Calculated properties

CsSc(SH)4 (I-4) by G0W0 with the Bethe-Salpeter equation (from r2SCAN) (remark: estimated for the indirect exciton, with the direct one at 4.53 eV) → computed optical gap by G0W0 and the Bethe-Salpeter equation 4.33 eV
NaCdCl3 (R-3) by G0W0 with the Bethe-Salpeter equation (from r2SCAN) → computed optical gap by G0W0 and the Bethe-Salpeter equation 5.71 eV, energy of the lowest direct exciton by G0W0 and the Bethe-Salpeter equation 5.79 eV, computed binding energy of the exciton that the optical gap counts 0.87 eV
YTh2SiN5 (Ccce) by G0W0 with the Wannier-Mott model (from r2SCAN) (remark: with the binding by the Wannier-Mott model) → computed optical gap by G0W0 and the Bethe-Salpeter equation 2.51 eV
LiZn2InSe4 (Pc) by G0W0 with the Wannier-Mott model (from r2SCAN) (remark: with the Wannier-Mott model standing in for that equation) → computed optical gap by G0W0 and the Bethe-Salpeter equation 2.69 eV